{"compound": "monoclinic HfO2", "space_group": "P2_1/c", "system": "P(O), O site, CN = 3 (Hf), d_avg = 2.08 Å, M = 1 μB (q = +2), 0 μB (q = +1), metastable at q = +1", "method": "DD-r2SCAN", "remark": "it has rearranged away from the named sites; one charge is never the lowest (negative U); such values missed their lab check", "E_rel (q = +2, from the q = +1 geometry) [eV]": 1.00, "mean number of phonons emitted (Huang–Rhys factor) on relaxing in charge state +2 from the charge +1 geometry": 25, "effective vibrational energy ħΩ of the charge +2 state along the +2/+1 configuration coordinate [meV]": 33, "E_rel (q = +1, from the q = +2 geometry) [eV]": 1.01, "mean number of phonons emitted (Huang–Rhys factor) on relaxing in charge state +1 from the charge +2 geometry": 26, "effective vibrational energy ħΩ of the charge +1 state along the +2/+1 configuration coordinate [meV]": 33}